{"compound": "CaZn₂AlSi", "space_group": "Imm2, #44", "system": "(100)-oriented surface, 12.0 Å film", "method": "LDA", "E_vac − EF [eV]": 4.03}
{"compound": "Co₂PtNi", "space_group": "I4/mmm, #139", "system": "(100)-oriented surface, 7.2 Å film", "method": "r²SCAN", "E_vac − EF [eV]": 4.77}
{"compound": "ScPd₃Au₃", "space_group": "R3̄, #148", "system": "(0001)-oriented surface, 9.3 Å film", "method": "PBEsol", "E_vac − EF [eV]": 4.90}
{"compound": "Pd2Ag7", "space_group": "P-31m", "system": "(0001) surface, 20.8 Å film", "method": "r²SCAN", "remark": "doubtful", "E_vac − EF [eV]": 4.42}
{"compound": "nickel bismuthide", "space_group": "Cmcm, #63", "system": "(100)-oriented surface, 9.2 Å film", "method": "PBEsol", "E_vac − EF [eV]": 4.44}
{"compound": "Ta₈Sn", "space_group": "I4/mmm, #139", "system": "(110)-oriented surface, 20.8 Å film", "method": "PBEsol", "E_vac − EF [eV]": 4.92}
{"compound": "CaCuSn", "space_group": "P4/nmm", "system": "(100) surface, 4.4 Å film", "method": "PBEsol", "E_vac − EF [eV]": 3.53}
{"compound": "Ag₂Zn₂Sn", "space_group": "P4/mbm, #127", "system": "(100)-oriented surface, 3.9 Å film", "method": "vdW-DF3-opt1", "remark": "doubtful", "E_vac − EF [eV]": 4.24}
{"compound": "Sc₅Ni₄Zn", "space_group": "P4/mmm, #123", "system": "(110)-oriented surface, 8.9 Å film", "method": "LDA", "E_vac − EF [eV]": 3.67}
{"compound": "VPd₆Cu₅", "space_group": "Cmmm, #65", "system": "(010)-oriented surface, 5.8 Å film", "method": "optPBE-vdW", "E_vac − EF [eV]": 4.88}
{"compound": "PdHg", "space_group": "P2₁3, #198", "system": "(001)-oriented surface, 7.8 Å film", "method": "HSEsol+SOC", "E_vac − EF [eV]": 4.65}
{"compound": "Pd₈Ag", "space_group": "I4/mmm, #139", "system": "(100)-oriented surface, 8.3 Å film", "method": "r²SCAN", "E_vac − EF [eV]": 4.60}